| formula | symmetry | functional | remark | E_form [eV atom⁻¹] |
|---|---|---|---|---|
| orthorhombic Cs2RbAgF4 (cesium rubidium silver fluoride) | Immm, No. 71 | vdW-DF3-opt2 | - | -2.4 |
| cubic Hf2RuZn intermetallic | Fm-3m, No. 225 | TM | - | -0.4 |
| Nb3Ru | Pm-3n | DFT-PBEsol | - | -0.2 |
| cubic BCRh6Sm2 | Fm-3m, No. 225 | DFT-PBEsol | - | -0.5 |
| cubic CdPtNiPb intermetallic | F-43m, No. 216 | DFT (LDA) | - | 0.0 |
| Ba2AgAuO4 | C2/m | DFT-r2SCAN | - | -1.6 |
| Sc4SiGeS2 | I-4m2 | rev-vdW-DF2 | - | -1.5 |
| hexagonal HfPtSi (hafnium platinum silicide) | P63mc, No. 186 | DFT-r2SCAN | - | -1.1 |
| orthorhombic KGaH2 (potassium gallium hydride) | Cmcm, No. 63 | DFT (LDA) | doubtful: it includes the strain energy of another functional's geometry | -0.3 |
| tetradymite-type Hf2PTe2 | R-3m | r²SCAN+D3(BJ) | - | -1.2 |
| Ti5Cu | Cmmm | DFT-HSE06 | doubtful: it includes the strain energy of another functional's geometry | 0.1 |
| cubic Fe3GaN (iron gallium nitride) | Pm-3m, No. 221 | MS0 | doubtful: a missing or small moment may come from starting with too little spin, or none | 0.1 |
| hexagonal ScCu2Al3 intermetallic | P6/mmm, No. 191 | AM05 | doubtful: it includes the strain energy of another functional's geometry | -0.3 |
| orthorhombic Ca3F2Ge | Cmcm, No. 63 | MS1 | - | -2.2 |
| trigonal AlAs3In5Sb3 | P3m1, No. 156 | PET-OMat-S (machine-learned potential) | - | -0.2 |
| rhombohedral KRb2BiF6 (potassium rubidium bismuth fluoride) | R3, No. 146 | SevenNet-l3i5 (machine-learned potential) | - | -2.7 |
| monoclinic Rh3Pt6ZnCd2 intermetallic | C2/m, No. 12 | MACE-MPA-0 (machine-learned potential) | - | -0.2 |
| La2Ir2GeSi | P4mm | DFT-r2SCAN | - | -0.9 |
| GaMg2Ge | R3m | TM | doubtful: it includes the strain energy of another functional's geometry | 0.1 |
| KAuTe | P63/mmc | PET-MAD-S 1.6 (machine-learned potential) | - | -0.8 |
| RuPdNi2Ge2 | P4mm | DFT-r2SCAN | - | -0.3 |
| tetragonal Sc4Au6CuPd intermetallic | I4mm, No. 107 | SevenNet-0 (machine-learned potential) | - | -0.8 |
| cubic PdGaAl intermetallic | F-43m, No. 216 | vdW-DF3-opt2 | - | -0.5 |
| trigonal BaIn2H2 (barium indium hydride) | P-3m1, No. 164 | PBEsol+D3(BJ) | - | -0.5 |